Simulation summary

Task: estimate the HSE result for Au on the Pd site (AuPd) in Y-Pt-Pd compound YPt5Pd2 (space group Pbam, #55) (1 in every 8 substituted).
Answer: D(E) averaged from about 0.4 eV below to about 0.4 eV above E_F 0.641 states/eV per atom

Task: estimate the HSE12s result for a neutral Pd antisite on the Sc site (PdSc) in Sc-Pd-Zn compound ScPdZn4 (space group F-43m, #216) (simulation box of 24 atoms) (remark: doubtful).
Answer: D(E) averaged from about 0.4 eV below to about 0.4 eV above E_F 0.305 states/eV per atom

Q: What does DFT-LDA give for a neutral N interstitial in Ba2Sr2Pd (space group P4/mmm) (30-atom cell)?
A: The D(E) averaged from about 0.4 eV below to about 0.4 eV above E_F is 0.650 states/eV per atom.

Task: estimate the GGA-PBEsol result for S on the N site (S_N) (next to 6 V) in zirconium titanium vanadium nitride (ZrTi2V2N5) (space group R-3m, #166) (1 in every 20 substituted).
Answer: D(E) averaged from about 0.4 eV below to about 0.4 eV above E_F 0.469 states/eV per atom, spin polarisation near the Fermi level -0.50 %, total magnetic moment per cell 0.755 μB and maximum local spin moment 0.469 μB

Task: estimate the HSE result for As on the Se site (AsSe) in cobalt monoselenide (CoSe) (space group P-3m1, #164) (1 in every 18 substituted).
Answer: D(E) averaged from about 0.4 eV below to about 0.4 eV above E_F 0.647 states/eV per atom

Task: estimate the r2SCAN+D3(BJ) result for niobium molybdenum tungsten selenide (Nb2MoWSe8) (space group Pm, #6).
Answer: D(E) averaged from about 0.4 eV below to about 0.4 eV above E_F 0.394 states/eV per atom

Task: estimate the MVS result for the neutral Sc vacancy (VSc) (3-fold site) in Sc4P3Te (space group P63/mmc, #194) (simulation box of 48 atoms).
Answer: D(E) averaged from about 0.4 eV below to about 0.4 eV above E_F 0.200 states/eV per atom

Q: What does AM05 give for the Cu-Ga-Sn compound Cu6GaSn (space group P-6m2, #187)?
A: The D(E) averaged from about 0.4 eV below to about 0.4 eV above E_F is 0.287 states/eV per atom.

Task: estimate the r2SCAN+SOC result for Bi on the Sn site (BiSn) (site 2 of 2) in Pd-Ag-Sn compound Pd15AgSn4 (space group P4/mmm, #123) (1 in every 8 substituted).
Answer: D(E) averaged from about 0.4 eV below to about 0.4 eV above E_F 0.564 states/eV per atom

Task: estimate the HISS result for Ba3LaSn2O9 (space group P-3m1).
Answer: D(E) averaged from about 0.4 eV below to about 0.4 eV above E_F 0.574 states/eV per atom

Task: estimate the GGA-PBEsol result for the Nb-Mo-Ru compound Nb6MoRu (space group Pm-3, #200).
Answer: D(E) averaged from about 0.4 eV below to about 0.4 eV above E_F 0.981 states/eV per atom

Q: What does GGA-PBEsol give for the neutral Ti vacancy (VTi) in TiZrCN (space group R3m, #160) (simulation box of 28 atoms)?
A: The D(E) averaged from about 0.4 eV below to about 0.4 eV above E_F is 0.213 states/eV per atom.

Task: estimate the r²SCAN result for Ag on the Cu site (AgCu) in barium palladium copper phosphide (Ba2Pd6CuP) (space group R-3m, #166) (1 in every 4 substituted).
Answer: D(E) averaged from about 0.4 eV below to about 0.4 eV above E_F 0.370 states/eV per atom

Task: estimate the r²SCAN result for the Rh-Sn compound Rh7Sn (space group Fm-3m, #225).
Answer: D(E) averaged from about 0.4 eV below to about 0.4 eV above E_F 1.046 states/eV per atom

Task: estimate the r2SCAN+SOC result for the Ca-Zn compound Ca3Zn4 (space group C2/m, #12).
Answer: D(E) averaged from about 0.4 eV below to about 0.4 eV above E_F 0.642 states/eV per atom

Task: estimate the r²SCAN result for Zr on the Y site (ZrY) in lanthanum yttrium antimonide (La3YSb4) (space group Cmmm, #65) (1 in every 4 substituted).
Answer: D(E) averaged from about 0.4 eV below to about 0.4 eV above E_F 0.173 states/eV per atom